## (100) Fe4CoPdNi2 surface in I4mm, 3.6 Å thick layer
DFT-r2SCAN results
magnetization M: 2.06 μB per atom

## Ni3Cu in R-3m
DFT-PBEsol results
magnetization M: 0.38 μB per atom